Q: What does r2SCAN meta-GGA give for 24R-SiC (P = 8 GPa)?
A: The m_h* (harmonic average over directions) is 0.607 m_0.
Experimentally, SiC (6H, P63mc) at ambient pressure has a hole mass of 1 m_e (single overall value).

Task: estimate the MACE-MPA-0 (machine-learned potential) result for MoAg (Cmmm) (+2.4% uniaxial strain along [100], other dimensions held) (remark: without LO-TO splitting).
Answer: highest Γ-point phonon frequency 162 1/cm